Calculations on orthorhombic CePd2Sn4 in Cmcm with r2SCAN meta-GGA yield a ⟨V_Bader⟩(Ce) of 23.1 Å3, a ⟨V_Bader⟩(Pd) of 20.2 Å3 and a ⟨V_Bader⟩(Sn) of 24.4 Å3.

Calculations on tetragonal SrCu2Al9 in I41/amd with r2SCAN meta-GGA yield a ⟨V_Bader⟩(Sr) of 18.6 Å3, a ⟨V_Bader⟩(Cu) of 20.7 Å3 and a ⟨V_Bader⟩(Al) of 16.1 Å3.

With r2SCAN meta-GGA, we obtain for orthorhombic Y2Al3Sn in Pmm2 a ⟨V_Bader⟩(Y) of 17.6 Å3, a ⟨V_Bader⟩(Al) of 21.7 Å3 and a ⟨V_Bader⟩(Sn) of 37.4 Å3.

With r2SCAN meta-GGA, we obtain for tetragonal Ta2WCr in P4/mmm a ⟨V_Bader⟩(Ta) of 15.5 Å3, a ⟨V_Bader⟩(W) of 18.8 Å3 and a ⟨V_Bader⟩(Cr) of 13.6 Å3.

Calculations on tetragonal RbK2Hg2Br7 in I4/mmm with r²SCAN+rVV10 yield a ⟨V_Bader⟩(Rb) of 31.1 Å3, a ⟨V_Bader⟩(K) of 24.2 Å3, a ⟨V_Bader⟩(Hg) of 20.2 Å3 and a ⟨V_Bader⟩(Br) of 40.0 Å3.

Calculations on orthorhombic ScPtCu2 in Pmmn with r2SCAN meta-GGA yield a ⟨V_Bader⟩(Sc) of 9.8 Å3, a ⟨V_Bader⟩(Pt) of 21.6 Å3 and a ⟨V_Bader⟩(Cu) of 13.5 Å3.

Calculations on Zr3Ir2PdAl3 in P-62m with r2SCAN meta-GGA yield a ⟨V_Bader⟩(Zr) of 13.6 Å3, a ⟨V_Bader⟩(Ir) of 29.3 Å3, a ⟨V_Bader⟩(Pd) of 28.8 Å3 and a ⟨V_Bader⟩(Al) of 9.4 Å3.

Calculations on TaMoAu in P21/m with r2SCAN meta-GGA yield a ⟨V_Bader⟩(Ta) of 14.6 Å3, a ⟨V_Bader⟩(Mo) of 17.0 Å3 and a ⟨V_Bader⟩(Au) of 19.1 Å3.

With r2SCAN meta-GGA, we obtain for orthorhombic Sr2MgCrN4 in Pmmn a ⟨V_Bader⟩(Sr) of 17.5 Å3, a ⟨V_Bader⟩(Mg) of 5.8 Å3, a ⟨V_Bader⟩(Cr) of 7.9 Å3 and a ⟨V_Bader⟩(N) of 17.8 Å3.

Calculations on Y3Mg4Cu4 in Immm with r2SCAN meta-GGA yield a ⟨V_Bader⟩(Y) of 18.1 Å3, a ⟨V_Bader⟩(Mg) of 8.5 Å3 and a ⟨V_Bader⟩(Cu) of 34.8 Å3.

With r2SCAN meta-GGA, we obtain for monoclinic PaVO4F in C2/m a ⟨V_Bader⟩(Pa) of 14.8 Å3, a ⟨V_Bader⟩(V) of 8.9 Å3, a ⟨V_Bader⟩(O) of 15.7 Å3 and a ⟨V_Bader⟩(F) of 15.1 Å3.

With r2SCAN meta-GGA, we obtain for monoclinic Fe4NiRh in C2/m a ⟨V_Bader⟩(Fe) of 11.2 Å3, a ⟨V_Bader⟩(Ni) of 12.4 Å3 and a ⟨V_Bader⟩(Rh) of 16.2 Å3.

Calculations on triclinic C7H8O9PbS in P-1 with r²SCAN+rVV10 yield a ⟨V_Bader⟩(Pb) of 21.9 Å3, a ⟨V_Bader⟩(H) of 2.7 Å3, a ⟨V_Bader⟩(C) of 8.7 Å3, a ⟨V_Bader⟩(O) of 16.1 Å3 and a ⟨V_Bader⟩(S) of 5.2 Å3.

Calculations on orthorhombic Ni4GaGe3 in Pmc21 with r2SCAN meta-GGA yield a ⟨V_Bader⟩(Ni) of 11.7 Å3, a ⟨V_Bader⟩(Ga) of 13.7 Å3 and a ⟨V_Bader⟩(Ge) of 15.2 Å3.

With r2SCAN meta-GGA, we obtain for tetragonal CuAu7Ga2Sb2 in I4/mmm a ⟨V_Bader⟩(Cu) of 11.8 Å3, a ⟨V_Bader⟩(Au) of 21.6 Å3, a ⟨V_Bader⟩(Ga) of 17.7 Å3 and a ⟨V_Bader⟩(Sb) of 24.7 Å3.

Calculations on La5YP6 in C2/m with r²SCAN+rVV10 yield a ⟨V_Bader⟩(La) of 22.1 Å3, a ⟨V_Bader⟩(Y) of 16.1 Å3 and a ⟨V_Bader⟩(P) of 32.6 Å3.

Calculations on tetragonal RhCuSn4 in I4/mcm with r2SCAN meta-GGA yield a ⟨V_Bader⟩(Rh) of 19.0 Å3, a ⟨V_Bader⟩(Cu) of 14.5 Å3 and a ⟨V_Bader⟩(Sn) of 22.2 Å3.

With r²SCAN+U+rVV10, we obtain for monoclinic CoPdCl4 in C2/c a ⟨V_Bader⟩(Co) of 10.6 Å3, a ⟨V_Bader⟩(Pd) of 17.1 Å3 and a ⟨V_Bader⟩(Cl) of 26.4 Å3.

With r²SCAN+U, we obtain for monoclinic Li3V2(PO4)3 in P21/c a ⟨V_Bader⟩(Li) of 3.3 Å3, a ⟨V_Bader⟩(V) of 8.0 Å3, a ⟨V_Bader⟩(P) of 2.8 Å3 and a ⟨V_Bader⟩(O) of 15.7 Å3.

With r2SCAN meta-GGA, we obtain for ZrTi2NiPd3As4 in Pm a ⟨V_Bader⟩(Zr) of 13.6 Å3, a ⟨V_Bader⟩(Ti) of 10.6 Å3, a ⟨V_Bader⟩(Ni) of 13.4 Å3, a ⟨V_Bader⟩(Pd) of 17.6 Å3 and a ⟨V_Bader⟩(As) of 20.3 Å3.

With r2SCAN meta-GGA, we obtain for Nb5Ir4Zn in P4/mmm a ⟨V_Bader⟩(Nb) of 13.4 Å3, a ⟨V_Bader⟩(Ir) of 19.0 Å3 and a ⟨V_Bader⟩(Zn) of 16.0 Å3.

With r2SCAN meta-GGA, we obtain for rhombohedral Ba7Ru4O15Br2 in R-3m a ⟨V_Bader⟩(Ba) of 23.9 Å3, a ⟨V_Bader⟩(Ru) of 10.2 Å3, a ⟨V_Bader⟩(O) of 13.3 Å3 and a ⟨V_Bader⟩(Br) of 43.6 Å3.

Calculations on orthorhombic BaAc2TiN4 in Cmcm with r2SCAN meta-GGA yield a ⟨V_Bader⟩(Ba) of 27.6 Å3, a ⟨V_Bader⟩(Ac) of 23.3 Å3, a ⟨V_Bader⟩(Ti) of 9.2 Å3 and a ⟨V_Bader⟩(N) of 18.8 Å3.

With r2SCAN meta-GGA, we obtain for orthorhombic Tb3Pt2Ga9 in Immm a ⟨V_Bader⟩(Tb) of 17.3 Å3, a ⟨V_Bader⟩(Pt) of 23.2 Å3 and a ⟨V_Bader⟩(Ga) of 17.5 Å3.